Computed values

| Compound | Space group | Case | Functional | Remark | Result |
|---|---|---|---|---|---|
| wurtzite-phase GaN in which phosphorus occupies 2.08% of the anion positions | - | stress-free, Ga48PN47 cell, single domain | HSE06 | the same calculation in r2SCAN+rVV10 missed its lab check | piezoelectric strain coefficient d33 2.5 pm/V; piezoelectric strain coefficient d31 -1.3 pm/V; piezoelectric strain coefficient d15 -2.9 pm/V; effective thin-film piezoelectric constant d33,f, clamped in plane, along c 1.86 pm/V |
| TiSi | Pnma | I migration by the interstitial mechanism, at rest I takes a site of Si and pushes that atom out, in the fastest direction, along [100], under 1 bar of I2, as if the solution stayed dilute and no compound formed | r2SCAN + harmonic transition-state theory | not checked against measurements; the lowest interstitial has a host atom off its site, which may take a high barrier to reach; in the undisturbed crystal it would dissolve less, bind to vacancies much more strongly and perhaps move faster; the small cell strains the interstitial, raising its energy; the small cell strains the saddle, raising its energy; one saddle of the network is mostly a move of host atoms, with an assumed prefactor | base-10 logarithm of the permeability in atoms per meter per second at 100 °C -123.0; base-10 logarithm of the permeability in atoms per meter per second at 400 °C -60.4; base-10 logarithm of the permeability in atoms per meter per second at 800 °C -31.4 |
| hydroxylated cubic bixbyite Y2O3(111) (3.1 bridging OH/nm²) | - | surface Y atom (bonded to 5 O, and to Cl of the adsorbate; 1.2 Å below the adsorbate-free surface's top heavy atom) beside reacted MoO2Cl2 (split into ClMoO2 (on O and Y) and Cl (on Y)), coverage 0.52 per nm² | r2SCAN ΔSCF on r2SCAN+rVV10 geometries | its lab check passed, but had no case like this; its calibration, in a metal, may not carry over; other products may be lower; less sure for a transition metal in a compound | BE(Y 3d5/2) relative to E_vac of the surface prior to adsorption (single-line experimental calibration) 160.07 eV |
| C interstitial near the SiO2/4H-SiC(1-100) interface | - | 6.2 Å into the 4H-SiC from interface 2, bonded to 1 C + 2 Si at charge +2, bonded to 4 Si at charge -2 | HISS | one site in one model; the defect moves or rebonds away from this site; its depth differs with its charge; the same calculation in HSE06 missed its lab check | U_eff = E(q+1) + E(q−1) − 2E(q) at q = -1 0.46 eV |